Simulation summary

r²SCAN predicts that an H atom (neighbours In at 1.78 Å (which has 4 O); nearest O at 2.49 and 2.50 Å) at interstitial H (charge -1; as H on metal; nearest metals In at 1.8 Å, Zn at 2.5 Å, Ga at 2.9 Å, In at 3.1 Å and Ga at 3.1 Å) in a-InGaZnO4 obtained at a quenching rate of 3 K ps⁻¹ (remark: such values missed their lab check, which had only other elements; a learned potential made the glass; usually not the lowest form at this charge; includes a lasting rearrangement of the glass) has a quadrupole coupling C_Q of ²H of 0.053 MHz and a field-gradient asymmetry η of 0.08.
r2SCAN+rVV10//rev-vdW-DF2 gives SiH2CH3* on Co/Si-terminated CoSi(100) precovered with 3.4 CO/nm² (1.17 nm² cell) (remark: the same calculation in rev-vdW-DF2 missed its lab check on clean surfaces; the slab's lower magnetic state isn't used) a formation energy (against CH4(g), SiH4(g) and H2(g)) of -1.34 eV and a change in adsorption energy from the clean surface (positive if weaker) of -0.09 eV.
optB88-vdW//rev-vdW-DF2 gives the reaction Ru(EtCp)2* → Ru(EtCp)* + (EtCp)* on Al-terminated RuAl(100) precovered with 4.3 C2H5 per nm² (1.61 nm² cell) (remark: the same calculation in rev-vdW-DF2 missed its lab check on clean surfaces' barriers; the saddle has no imaginary mode on a rigid slab; DFT didn't follow the whole path) an activation barrier from the adsorbed reactant of 2.63 eV and an energy of the transition state relative to the gas-phase reactant of 1.74 eV.
HSE06 on r2SCAN geometries gives an O atom (neighbours Ga at 1.83 Å (which has 4 O), Zn at 1.90 Å (3 O), Zn at 2.00 Å (5 O); 2.53 Å from the defect) at an O vacancy (charge +1; the missing O was bonded to 2 Ga and 1 Zn; nearest metals Zn at 1.4 Å, Ga at 2.1 Å, Ga at 2.5 Å, Ga at 2.7 Å and Ga at 3.3 Å) in amorphous Ga-Zn-O with Ga:Zn = 1:2 (remark: a learned potential made the glass; this form is never the stable one in HSE06) a net s spin on the atom (in its PAW sphere) of 0.008 electrons and a net p spin on the atom (in its PAW sphere) of 0.055 electrons.
LAK with a full core hole on r2SCAN geometries gives an O atom (of a hydroxyl; neighbours Ga at 1.84 Å (which has 4 O), Zn at 2.08 Å (4 O); H at 0.981 Å; 0.98 Å from the defect) at interstitial H (charge +1; as a hydroxyl; nearest metals Ga at 2.4 Å, Zn at 2.5 Å, Ga at 3.0 Å, Ga at 3.1 Å and Ga at 3.2 Å) in amorphous Ga-Zn oxide (Ga:Zn = 5:1) (1 eV broadening, energy scale calibrated to ZnO's measured peak) (remark: such values missed their lab check; a learned potential made the glass) an onset of the O K-edge absorption (where the cross-section reaches 0.25 Mb) of 533.97 eV, a centroid of the O K-edge absorption (over 528 to 548 eV) of 539.10 eV, a peak energy of the O K-edge absorption (1st of 2 peaks) of 537.6 eV and a peak energy of the O K-edge absorption (2nd of 2 peaks) of 542.6 eV.
LDA gives a bilayer of α-In2Se3-type Al2Te3 (fourfold side down) on α-In2Se3-type Al2Te3 (fourfold side up) sliding from AcBbA BaAcB to AcBbA CbBaC stacking (sites lettered from the bottom, anions in capitals) (remark: not checked against measurements; the LDA lacks long-range dispersion) an interlayer binding energy (in AcBbA CbBaC stacking) of 9.44 meV/Å².
r2SCAN with semicore states predicts that an O atom (bonded to 1 In and 2 Ga at 1.83 to 2.30 Å) in amorphous In-Ga-O with In:Ga = 1:5 (defect-free, quenched sample 8) (remark: such values missed their lab check; a learned potential made the glass) has a quadrupole coupling C_Q of ¹⁷O of 6.45 MHz.
GGA-PBEsol gives polar o-HfO2 with 6.25% of the cations replaced by La and 1.56% of the O sites left vacant as compensation ((001) film at -2% biaxial strain, one quasi-random Hf30La2O63 cell, uniform polarization reversal with oxygen crossing the cation planes, through Pbcm) (remark: not checked against measurements) a switching barrier of 144.8 meV per formula unit, an energy of the reversed state relative to the start, with the dopants left in place of 4.6 meV per formula unit and a spontaneous polarization (half the charge switched along c) of 65.7 μC/cm².
HISS predicts that As substituting for O (As_O) in cubic In2O3 (net spin 1 μB at charge +4 and 0 μB at charge +3) (remark: it has rearranged away from the named sites; one charge is never the lowest (negative U)) has a mass-weighted displacement ΔQ between the charge states (+4/+3) of 4.41 amu^½ Å and a largest displacement of an atom between the charge states (+4/+3) of 0.30 Å.
r2SCAN with HSE06 band edges predicts that Mn in an interstitial position (Mn_i) in AlGa3P4 [P-43m, no. 215] (an ordered alloy, in the growth that favours it most, with chemical potentials relative to the elements of -0.48 eV for Mn) (remark: a lower state may be missing; the defect may not keep this charge in a larger cell; not checked against measurements) has a formation energy with Fermi level at valence band top (charge -1) of 5.60 eV and a formation energy with Fermi level at valence band top (charge -2) of 8.24 eV.
LAK on r2SCAN geometries predicts that an O atom (bonded to 2 Ga and 2 Zn; to 2 Ga and 1 Zn without the defect; 3.01 Å from the defect) at an O vacancy (charge 0; the missing O was bonded to 2 Ga and 1 Zn; nearest metals Ga at 1.6 Å, Zn at 1.8 Å, Ga at 2.3 Å, Ga at 2.5 Å and Zn at 3.4 Å) in amorphous Ga-Zn-O with Ga:Zn = 2:1 (remark: such values missed their lab check; a learned potential made the glass) has a quadrupole coupling C_Q of ¹⁷O of -2.50 MHz.
r²SCAN predicts that Sn-doped antipolar orthorhombic Pbca ZrO2 with 6.25% of the cation sites occupied by Sn (clamped to the polar phase's (001) plane at 0% biaxial strain, in its own lowest orientation, one quasi-random Zr30Sn2O64 cell) (remark: not checked against measurements) has a calculated band gap (counting any defect levels) of 4.17 eV.
r2SCAN+rVV10 predicts that a wurtzite Ga0.67Sc0.33N(0001) film sandwiched between Ni-terminated NiAl(001) electrodes under short-circuit conditions (8 cation planes thick, ordered alloy with zigzag chains of the rarer cation, CsCl-type NiAl strained to fit the film, abrupt single-domain model) (remark: not checked against measurements) has an out-of-plane zero-field polarization of the structure in the film's middle (counted from the layered hexagonal structure) of 113.3 μC/cm², an electric displacement field in the film's middle of 112.0 μC/cm², an out-of-plane strain in the film's middle (relative to the bulk at the same in-plane lattice) of -0.2 % and a mean out-of-plane polar cation-anion offset in the bulk of 0.58 Å.
GGA-PBEsol predicts that the band of the symmetric Al-N stretch of N bonded to two Al and two C (mixed with the motion of the slab's own bonds; one mode per cell) at the reacting site after the step SiMe3* → SiMe2* + Me* (earlier: SiMe3(NMe2) dissociates at its bond to NMe2) on uncovered (111) face of aluminum (1.1 nm² cell) (remark: such values missed their lab check in r2SCAN+rVV10; the product may have lower forms) has a harmonic wavenumber of 333 cm-1.
r²SCAN predicts that a Ga atom (bonded to 4 O; 2.91 Å from the defect) at interstitial H (charge +1; as a hydroxyl; nearest metals In at 2.6 Å, Ga at 2.7 Å, In at 2.7 Å, In at 2.8 Å and In at 2.8 Å) in amorphous indium gallium zinc oxide with an atomic ratio of In:Ga:Zn = 3:1:1 (remark: such values missed their lab check; a learned potential made the glass; the sign means little, as η is near 1) has a quadrupole coupling C_Q of ⁷¹Ga of 14.5 MHz and a field-gradient asymmetry η of 0.98.
optB88-vdW//rev-vdW-DF2 gives atomic Cl adsorbed on Ni/Si-terminated NiSi(111) precovered with 1.3 iPr-amd per nm² (1.54 nm² cell, iPr-amd: N,N'-diisopropylacetamidinate) (remark: the same calculation in rev-vdW-DF2 missed its lab check on clean surfaces) an adsorption energy (negative if bound) of -3.87 eV.